First-principles data

Within transition-state theory on optB88-vdW//r2SCAN+rVV10, the reaction HfCp(NMe2)3 → C11H22HfN3* + H* (by C-H scission; HfCp(NMe2)3 = (cyclopentadienyl)tris(dimethylamido)hafnium) at a full inhibitor layer of hexafluoroacetylacetone (enol) (bound by Hhfac → C5HO2F6* + ½ H2; 2.5 per nm²) on pristine Ru(0001) (lateral cell area 1.57 nm², under 10 Pa of gas) (remark: not checked against measurements; a product has no bond to the surface, and might desorb; an unconfirmed saddle; assumes that the H is carried off; the inhibitors move aside, over an unknown barrier; with estimated vibrations) is found to have a log10 of net reaction events per site per second at 150 °C, disregarding competing reactions of -1.2, a log10 of net reaction events per site per second at 250 °C, disregarding competing reactions of -2.3 and a log10 of net reaction events per site per second at 350 °C, disregarding competing reactions of -3.0.

The reaction O-H* + Mo(NtBu)2(NMe2)2 → O-Mo(NtBu)2(NMe2)* + HNMe2 (Mo(NtBu)2(NMe2)2 = bis(tert-butylimido)bis(dimethylamido)molybdenum) at a full inhibitor layer of butylphosphonic acid (bound by BuPO3H2 + OH* → PC4H10O3* + H2O; 3.4 per nm²), less one molecule per cell, on a-SiO2 (4.1 OH/nm²) (lateral cell area 1.45 nm², under 10 Pa of gas) was studied in transition-state theory on r2SCAN+rVV10 (remark: not checked against measurements; a lower path may exist; one patch of a glass that a learned potential made; the slab has a lower form; with estimated vibrations), where its log10 of net reaction events per site per second at 150 °C, disregarding competing reactions equals -11.3, its log10 of net reaction events per site per second at 250 °C, disregarding competing reactions equals -9.1 and its log10 of net reaction events per site per second at 350 °C, disregarding competing reactions equals -7.9.

The reaction N-H* + MoO2Cl2 → N-MoO2Cl* + HCl at a full inhibitor layer of benzenethiol (bound by PhSH + NH2* → C6H5S* + NH3; 3.4 per nm²) on amorphous Si3N4 film surface with NH2 and NH site densities of 4.3 and 4.3 nm⁻², respectively (lateral cell area 1.16 nm², under 10 Pa of gas) was studied in transition-state theory on rev-vdW-DF2//r2SCAN+rVV10 (remark: not checked against measurements; its edge-sharing tetrahedra may be unusually reactive; one patch of a glass that a learned potential made; the slab has a lower form; with estimated vibrations), where its log10 of net reaction events per site per second at 250 °C, disregarding competing reactions equals -9.1, its log10 of net reaction events per site per second at 400 °C, disregarding competing reactions equals -7.2 and its log10 of net reaction events per site per second at 550 °C, disregarding competing reactions equals -6.0.

The reaction HfCl4 → HfCl4* (between the inhibitors) at a full inhibitor layer of butyl(dimethylamino)dimethylsilane (bound by SiMe2(nBu)(NMe2) → SiC8H20N* + ½ H2; 2.0 per nm²), less one molecule per cell, on pristine W(110) (lateral cell area 1.48 nm², under 10 Pa of gas) was studied in transition-state theory on optB88-vdW//r2SCAN+rVV10 (remark: not checked against measurements; from a constrained structure, not a true saddle; the top may be a constrained point on the way into the layer; with estimated vibrations), where its log10 of net reaction events per site per second at 150 °C, disregarding competing reactions equals 4.1, its log10 of net reaction events per site per second at 250 °C, disregarding competing reactions equals 3.7 and its log10 of net reaction events per site per second at 350 °C, disregarding competing reactions equals 3.1.

The reaction [C5H7O2]* + Hf(OtBu)4 → OtBu* + [C5H7O2]Hf(OtBu)3* (Hf(OtBu)4 = tetrakis(tert-butoxo)hafnium) at a full inhibitor layer of acetylacetone (enol) (bound by Hacac + OH* → C5H7O2* + H2O; 3.3 per nm²) on a-HfO2 (6.7 OH/nm²) (lateral cell area 1.19 nm², under 10 Pa of gas) was studied in transition-state theory on ωB97M-V//r2SCAN+rVV10 (remark: not checked against measurements; a higher saddle may lie on the way; a product has no bond to the surface, and might desorb; an unconfirmed saddle; crowded by its periodic images; one patch of a glass that a learned potential made; with estimated vibrations), where its log10 of net reaction events per site per second at 150 °C, disregarding competing reactions equals -33.5, its log10 of net reaction events per site per second at 250 °C, disregarding competing reactions equals -28.7 and its log10 of net reaction events per site per second at 350 °C, disregarding competing reactions equals -25.4.

The reaction TaCl5 → TaCl4* + Cl* at a full inhibitor layer of aniline (bound by aniline → C6H6N* + ½ H2; 5.4 per nm²) on bare Cu(111) (1.48 nm² cell, gas at 10 Pa) was studied in transition-state theory on optB88-vdW//r2SCAN+rVV10 (remark: not checked against measurements; a surface atom is drawn up, over an unknown barrier; from a constrained structure, not a true saddle; its electronic state is in doubt; the final products' energy is unknown; with estimated vibrations), where its log10 of net reaction events per site per second at 250 °C, disregarding competing reactions equals -19.1, its log10 of net reaction events per site per second at 400 °C, disregarding competing reactions equals -14.9 and its log10 of net reaction events per site per second at 550 °C, disregarding competing reactions equals -12.2.

The reaction MoF6 → MoF5* + F* at a full inhibitor layer of butylphosphonic acid (bound by BuPO3H2 + OH* → PC4H10O3* + H2O; 5.4 per nm²) on a-Al2O3 (7.2 OH/nm²) (lateral cell area 1.11 nm², under 10 Pa of gas) was studied in transition-state theory on HSE06-D3(BJ)//r2SCAN+rVV10 (remark: not checked against measurements; from a constrained structure, not a true saddle; one patch of a glass that a learned potential made; the final products' energy is unknown; the reference layer relaxed to a lower form; the slab has a lower form; with estimated vibrations), where its log10 of net reaction events per site per second at 250 °C, disregarding competing reactions equals -56.4, its log10 of net reaction events per site per second at 400 °C, disregarding competing reactions equals -44.1 and its log10 of net reaction events per site per second at 550 °C, disregarding competing reactions equals -36.3.

The reaction O-H* + Hf(NMe2)4 → O-Hf(NMe2)3* + HNMe2 (Hf(NMe2)4 = tetrakis(dimethylamido)hafnium) at a full inhibitor layer of acetic acid (bound by AcOH + OH* → C2H3O2* + H2O; 4.1 per nm²), less one molecule per cell, on a-TiO2 (4.1 OH/nm²) (lateral cell area 1.46 nm², under 10 Pa of gas) was studied in transition-state theory on HSE06-D3(BJ)//r2SCAN+rVV10 (remark: not checked against measurements; from a constrained structure, not a true saddle; one patch of a glass that a learned potential made; with estimated vibrations), where its log10 of net reaction events per site per second at 150 °C, disregarding competing reactions equals 4.1, its log10 of net reaction events per site per second at 250 °C, disregarding competing reactions equals 4.1 and its log10 of net reaction events per site per second at 350 °C, disregarding competing reactions equals 3.7.

The reaction SiMe2(C2H4CF3)(NMe2) → C7H15F3NSi* + H* (by C-H scission; SiMe2(C2H4CF3)(NMe2) = (dimethylamino)dimethyl(3,3,3-trifluoropropyl)silane) on pristine Mo(110) (lateral cell area 1.12 nm², under 10 Pa of gas) was studied in transition-state theory on r2SCAN+rVV10 (remark: this method missed its lab check on sticking probabilities; assumes that the H is carried off), where its log10 of net reaction events per site per second at 150 °C, disregarding competing reactions equals 4.3, its log10 of net reaction events per site per second at 250 °C, disregarding competing reactions equals 4.2, its log10 of net reaction events per site per second at 350 °C, disregarding competing reactions equals 4.2 and its log10 of net reaction events per site per second at 450 °C, disregarding competing reactions equals 4.0.

The reaction O-H* + Ru(PhEt)(Et-chd) → O-Ru(Et-chd)(PhEt·H)* (Ru(PhEt)(Et-chd) = (1-ethyl-1,4-cyclohexadiene)(ethylbenzene)ruthenium) on a-Ta2O5 (4.7 OH/nm²) (lateral cell area 1.27 nm², under 10 Pa of gas) was studied in transition-state theory on ωB97M-V//r2SCAN+rVV10 (remark: r2SCAN+rVV10 missed its lab check on sticking probabilities; a lower path may exist; one patch of a glass that a learned potential made; the path runs on past a lower product; the product can fall back, so it assumes a further step that takes 1 s; the slab has a lower form; with estimated vibrations), where its log10 of net reaction events per site per second at 150 °C, disregarding competing reactions equals -7.5, its log10 of net reaction events per site per second at 250 °C, disregarding competing reactions equals -6.7, its log10 of net reaction events per site per second at 350 °C, disregarding competing reactions equals -7.9 and its log10 of net reaction events per site per second at 450 °C, disregarding competing reactions equals -9.0.